Simulation summary

Calculations on monoclinic UTlTe$_2$Cl (P2$_1$/m, No. 11) with r2SCAN+rVV10 yield a principal EFG component V$_{zz}$ at the Tl site of -4.71 ×10²¹ V/m², a (V$_{xx}$ − V$_{yy}$)/V$_{zz}$ at the Tl site of 0.31, a principal EFG component V$_{zz}$ at the Cl site of 2.83 ×10²¹ V/m², a (V$_{xx}$ − V$_{yy}$)/V$_{zz}$ at the Cl site of 0.27, a Cl NQCC (absolute value) of 5.60 MHz and a highest nuclear quadrupole resonance frequency of chlorine of 2.83 MHz. With r2SCAN+U, we obtain for orthorhombic Mo$_2$La$_2$O$_7$ (Pnnm, No. 58) a hole effective mass along c of 4.3 m₀, an a-axis hole effective mass of 4.8 m₀ and a hole effective mass along b of 8.9 m₀. Calculations on trigonal Ga$_7$Ag$_2$ (P$\bar{3}$1m, No. 162) with r²SCAN yield a density of states at the Fermi energy of 0.36 per eV per atom. With r²SCAN, we obtain for tetragonal AlRu$_5$Y$_2$Si$_2$ (P4/mbm, No. 127) a principal EFG component V$_{zz}$ at the Y site of 10.8 ×10²¹ V/m², a (V$_{xx}$ − V$_{yy}$)/V$_{zz}$ at the Y site of 0.65, a principal EFG component V$_{zz}$ at the Al site of 1.07 ×10²¹ V/m², a (V$_{xx}$ − V$_{yy}$)/V$_{zz}$ at the Al site of 0.00, an Al NQCC (absolute value) of 3.80 MHz and a highest nuclear quadrupole resonance frequency of aluminum of 1.14 MHz. With r2SCAN+rVV10, we obtain for monoclinic RhInBr$_6$ (C2, No. 5) a formation energy from the elements of -0.8 eV atom⁻¹. With r²SCAN, we obtain for monoclinic Al$_2$Ga$_9$Ag (C2/m, No. 12) a L* (CIELAB colour) of 93, a redness (a*) of 0.00, a yellowness (b*) of -1 and a CIELAB chroma of 1. With r²SCAN, we obtain for tetragonal LaBa$_3$B$_{24}$ (P4/mmm, No. 123) a formation energy from the elements of -0.5 eV atom⁻¹. With r²SCAN, we obtain for tetragonal AgPd$_4$Ca$_5$ (P4/mmm, No. 123) a (ρλ)_max (worst transport axis) of 25.2 ×10⁻¹⁶ Ω m². With r2SCAN+rVV10, we obtain for monoclinic YO$_2$H$_2$Br (P2$_1$/m, No. 11) a valence-band hole effective mass at an angle of 3° to a of 0.66 m₀, a hole effective mass along b of 3.3 m₀ and a hole effective mass at 3° from the normal to the ab plane of 8.7 m₀. Calculations on Ca6N2Te3 (R-3c) with r2SCAN+rVV10 yield a second-order elastic constant C$_{11}$ of 99.6 GPa, a second-order elastic constant C$_{12}$ of 30.1 GPa, a second-order elastic constant C$_{13}$ of 19.0 GPa, a second-order elastic constant C$_{33}$ of 132 GPa, a second-order elastic constant C$_{44}$ of 29.4 GPa and a second-order elastic constant C$_{14}$ of 1.7 GPa. Calculations on C15H9ClN4O (P-1) with HSE yield a computed band-gap energy of 2.7 eV. Calculations on C2H10N2O12S4Zn3 (C2/c) with r2SCAN+rVV10 yield a B$_0$ of 28 GPa. With r2SCAN+rVV10, we obtain for RuTb7I12 (R-3) a mass per unit volume of 6.14 g/cm³. Calculations on Cu3OF5 (P21) with r²SCAN yield a principal EFG component V$_{zz}$ at the O site of -16.3 ×10²¹ V/m², a (V$_{xx}$ − V$_{yy}$)/V$_{zz}$ at the O site of 0.34, an O NQCC (absolute value) of 10.1 MHz and a highest nuclear quadrupole resonance frequency of oxygen of 2.96 MHz. With HSE, we obtain for TlAsTeO6 (P312) a computed band-gap energy of 3.2 eV. Calculations on tetragonal Ru$_2$FeV$_3$ (P4/mmm, No. 123) with r²SCAN yield an interband ε$_2$ averaged over 800–2500 nm of 49.